- tetragonal Na$_{2}$SiMoN$_{4}$ (space group I-4), +1.5% isotropic strain within the (001) plane: PET-OMAD-S+D3(BJ) (machine-learned potential) strain energy 2.281 meV per atom, average in-plane stress (tensile positive) 1.822 GPa